With rev-vdW-DF2, we obtain for Ti2Nb2WRu3 (No. 99) a density of states within about 0.2 eV of the Fermi level of 0.570 states/eV per atom.
With WC, we obtain for PdTl6 (P4/mmm) a density of states within about 0.2 eV of the Fermi level of 0.554 states/eV per atom.